r²SCAN+rVV10 shifted to the HSE06 gap predicts that C36H36N2O3Zn (C2) has a RI at 589 nm (along b) of 1.75, a refractive index at 589 nm in a direction 39° from the a axis of 1.90 and a refractive index (589 nm, 24° from c) of 2.39.
r²SCAN+rVV10 shifted to the HSE06 gap gives Na2CaZrSe4 (P2/m) a refractive index (589 nm, 42° from c) of 2.61, a RI at 589 nm (along b) of 2.87 and a refractive index at 589 nm in a direction 24° from the a axis of 2.98.
r²SCAN+U shifted to the HSE06 gap predicts that CrZrO4 (P1, triclinic) has a refractive index (589 nm, 31° from c) of 2.39, an index of refraction at 10° to the b-axis for a wavelength of 589 nm of 2.51 and a refractive index at 589 nm in a direction 33° from the a axis of 2.57.
r²SCAN+rVV10 shifted to the HSE06 gap predicts that ZnTe (P4_2/mnm, tetragonal) has an ordinary refractive index at 589 nm of 2.93 and a refractive index at 589 nm for light polarized along c of 2.90. In experiments on ZnTe (cubic, F-43m), the refractive index is 2.719 (at 2000 nm). In experiments on ZnTe (zincblende, F-43m), the refractive index is 3.06 (single crystal, at 589 nm, 298 K).
r²SCAN+rVV10 shifted to the HSE06 gap predicts that C4H12Cu3N20 (P-1, triclinic) has an index of refraction at 28° to the b-axis for a wavelength of 589 nm of 1.78, a refractive index at 589 nm in a direction 34° from the a axis of 2.00 and a refractive index at 589 nm in a direction 57° from the a axis of 2.32.
r²SCAN+rVV10 shifted to the HSE06 gap gives Ba3ThSe5S2 (Imm2, orthorhombic) a refractive index na at 589 nm of 2.51, a RI at 589 nm (along b) of 2.58 and a refractive index at 589 nm for light polarized along c of 2.47.
r²SCAN+U shifted to the HSE06 gap gives CoRuO4 (P2_1/c, monoclinic) a refractive index (589 nm, 8° from c) of 4.26, a RI at 589 nm (along b) of 4.52 and a refractive index at 589 nm nearly parallel to a* of 4.78.
r²SCAN shifted to the HSE06 gap gives Na2LiGaP2 (Cmce, orthorhombic) a refractive index na at 589 nm of 3.17, a RI at 589 nm (along b) of 2.90 and a refractive index at 589 nm for light polarized along c of 3.05.
r²SCAN+U+rVV10 shifted to the HSE06 gap predicts that CoFeCl4 (P-42c, tetragonal) has an ordinary refractive index at 589 nm of 1.82 and a refractive index at 589 nm for light polarized along c of 1.83.
r²SCAN+rVV10 shifted to the HSE06 gap predicts that Rb2PbSnSb2 (P3m1) has an ordinary refractive index at 589 nm of 4.24 and a refractive index at 589 nm for light polarized along c of 2.87.
r²SCAN shifted to the HSE06 gap predicts that Ag2ZnSiO4 (I-4, tetragonal) has an ordinary refractive index at 589 nm of 2.00 and a refractive index at 589 nm for light polarized along c of 1.97.
r²SCAN shifted to the HSE06 gap + spin-orbit coupling predicts that SrBiCuS3 (P2_1/m, monoclinic) has a refractive index at 589 nm in a direction 22° from the a axis of 3.08, a RI at 589 nm (along b) of 3.23 and a refractive index (589 nm, 35° from c) of 3.42.